Simulation summary

| crystal | space group | system | measured | functional | result |
|---|---|---|---|---|---|
| GaRbGe | P63/mmc | at the lattice parameters of KGaGe | - | hybrid DFT (HSE06) | average nearest-neighbor distance 2.860 Å; average Rb-site bond length (12 nearest neighbors) 3.684 Å |
| HfSe | F-43m | - | - | DFT (PBEsol) | cell volume per atom 25.7 Å3/atom |
| AlCo | P213 | - | AlCo (ξ): formation enthalpy -110 kJ/mol | PET-OMat-S (machine-learned potential) | formation energy from the elements -0.42 eV per atom |
| CuSiAsO | R3m | - | - | DFT (r2SCAN) | computed E_g^dir 0.567 eV |
| GaTlFr2Cl6 | Fm-3m | - | - | PET-MAD-S 1.6+D3(BJ) (machine-learned potential) | formation energy from the elements -1.80 eV per atom |
| Ga2SrO4 | C2 | - | - | HSE06+BSE | refractive index n at 589 nm with electron-hole interaction 1.848 |
| Cd2HgSTe2 | C2 | - | - | DFT-LDA | cell volume per atom 26.5 Å3/atom |
| ordered Zr0.5Ti0.5SeTe | P3m1 | +0.5% uniaxial strain parallel to [11-20] | - | r²SCAN+D3(BJ) | strain averaged over the two transverse directions -0.111 % |